DFT results

crystal, symmetry, system, theory, shortest Au–Au distance [angstrom]
Ir₁₃AuRh₂, #5, far pair, DFT (r2SCAN), 4.717
Ag10Au2AlSn3, Pmm2, far pair, DFT (r2SCAN), 6.600